DFT results

Within PBE+D3(BJ), SnZnAs<sub>2</sub> (P3m1) is found to have a formation energy of -0.08 eV/atom. Experiment gives SnZnAs2 (I-42d) a formation enthalpy of -58.6 kJ/mol.

Within LDA, Mn6IrNiN2 (P4/mmm) (at 10 GPa) is found to have a change in volume of -2.759 %.

ordered Hf<sub>0.25</sub>Zr<sub>0.75</sub>N (C2/m) (-3% uniaxial strain along [100]) was studied in PET-MAD-S 1.6 (machine-learned potential), where its volume equals 11.9 Å³/atom.

NbTi<sub>2</sub>N<sub>3</sub> (Immm) (+2.25% biaxial strain in the (001) plane) was studied in WC, where its density of states within about 0.2 eV of the Fermi level equals 0.435 states/eV per atom.

A nanosheet of WTe<sub>2</sub> (-0.8% uniaxial strain in its plane, at right angles to a shortest lattice vector) was studied in Stillinger-Weber (force field), where its energy relative to the unstrained cell equals 0.621 meV/atom and its uniaxial stress, positive in tension equals -0.675 N/m.

altaite (PbTe) (+1.6% biaxial strain in the (111) plane) was studied in LDA, where its computed smallest direct gap equals 0.566 eV. As measured, unstrained PbTe (rocksalt, Fm-3m) has a smallest direct gap of 0.32 eV (300 K).

Within revPBE, Ti3NbC4 (P-43m) is found to have a density of states within about 0.2 eV of the Fermi level of 0.402 states/eV per atom.

cubic TiSrO<sub>3</sub> (-1.2% uniaxial strain along [110]) was studied in PBEsol, where its energy relative to the unstrained cell equals 1.659 meV/atom and its uniaxial stress, positive in tension equals -3.521 GPa.

Within LDA, a sheet of SnS (+1.5% biaxial strain in its plane) is found to have a hole mass (harmonic mean over directions) of 0.181 m_e.

HfO2 (P42/nmc) (-3% biaxial strain in the (001) plane) was studied in PET-OMAD-S (machine-learned potential), where its energy relative to the unstrained cell equals 37.45 meV/atom and its mean in-plane stress, positive in tension equals -19.34 GPa.

Within PBE, PbSiC<sub>2</sub> (I-42d) (on the lattice of SnSiC2) is found to have a bulk modulus of 190 GPa.

Zn<sub>2</sub>SiO<sub>4</sub> (I4/mmm) was studied in GW (G₀W₀@PBE), where its computed smallest direct gap equals 3.541 eV. As measured, Zn2SiO4 (willemite, R-3) has a band gap of 5.4 eV.

Within PBE, Au3TaS2Te2 (Cmm2) (remark: doubtful: it includes the strain energy of another functional's geometry) is found to have a formation energy of -0.30 eV/atom.

Al<sub>3</sub>Sc<sub>3</sub>YN<sub>7</sub> (R3m) (+2.4% biaxial strain in the (0001) plane) was studied in PBEsol, where its lattice constant a equals 3.165 Å, its lattice constant c equals 52.25 Å, its density equals 4.427 g/cm³, its mean distance to the nearest neighbour equals 2.189 Å, its shortest distance from Al to its first shell of neighbours equals 2.137 Å and its longest distance from Al to its first shell of neighbours equals 2.162 Å.

BiK<sub>2</sub>CPO<sub>7</sub> (P2<sub>1</sub>/m) (+4.5% uniaxial strain along [100]) was studied in HSE06@PBE, where its computed band gap equals 5.42 eV.

RuZnP<sub>2</sub> (R3m) (+2.4% biaxial strain in the (0001) plane, other dimensions held) was studied in PBEsol, where its mean distance to the nearest neighbour equals 2.281 Å, its shortest distance from Zn to its first shell of neighbours equals 2.355 Å and its longest distance from Zn to its first shell of neighbours equals 2.458 Å.